1. CsY12Bi9Te6 (P-31m): r2SCAN+rVV10 bulk modulus 25 GPa
2. CsLuY2Zr2N6 (P-3m1): PBEsol bulk modulus 149 GPa
3. Hg2Al4GeSiAs8 (C2): r2SCAN+rVV10 bulk modulus 74 GPa
4. Sc2ZrTlP2Se2 (R-3m): r2SCAN bulk modulus 74 GPa
5. Na4NbAlAs4 (I222): r2SCAN bulk modulus 32 GPa
6. ZnTi4N3 (P6_3/mmc): r2SCAN bulk modulus 201 GPa
7. Sr4Ti3GeO12 (P4/mmm): r2SCAN bulk modulus 190 GPa
8. BaMgSn (P4/nmm): PBEsol bulk modulus 34 GPa
9. Hf12Re5Os4Au5 (P4/mmm): r2SCAN bulk modulus 203 GPa
10. CdSnTe2 (R-3m): r2SCAN bulk modulus 48 GPa
11. Pt2NiGa (I4/mmm): r2SCAN bulk modulus 217 GPa
12. Mn3TiN4 (Pm-3m): r2SCAN bulk modulus 217 GPa
13. Y2Zr4C3N3 (P3m1): r2SCAN bulk modulus 211 GPa
14. V2W3MoO17 (P-1): r2SCAN bulk modulus 40 GPa
15. In7SiCAs7S32 (P1): r2SCAN+rVV10 bulk modulus 25 GPa
16. YHf2N4 (I-42d): r2SCAN bulk modulus 155 GPa
17. BaThRu2Si2 (Pmma): r2SCAN bulk modulus 45 GPa
18. fergusonite YNbO4 (C2/c): r2SCAN bulk modulus 150 GPa
19. NiZnAs (P-42m): r2SCAN bulk modulus 121 GPa
20. spinel Sn2GeN4: r2SCAN+rVV10 bulk modulus 208 GPa
21. YAl3C3 (Pnma): r2SCAN bulk modulus 167 GPa
22. monoclinic Ba2TiO4: r2SCAN+U bulk modulus 70 GPa
23. In7Cl9 (Pa-3): r2SCAN+rVV10 bulk modulus 20 GPa
24. Hf2Pb (P63/mmc): r2SCAN bulk modulus 112 GPa
25. Heusler Co2MnSb (Fm-3m): r2SCAN bulk modulus 182 GPa
26. Ca5MgWO6F6 (P1): r2SCAN bulk modulus 95 GPa
27. SrPdAs (P6_3/mmc): r2SCAN+rVV10 bulk modulus 74 GPa
28. Cu3In5Sn (P3m1): r2SCAN bulk modulus 71 GPa
29. LiMgBN2 (I-4m2): r2SCAN bulk modulus 87 GPa
30. Y7Rh2Te2 (Imm2): r2SCAN bulk modulus 65 GPa
31. Ni4(NO2)(NO3)7 (P1): r2SCAN+U+rVV10 bulk modulus 44 GPa
32. RbSr3Nb8O16 (P21/m): r2SCAN bulk modulus 137 GPa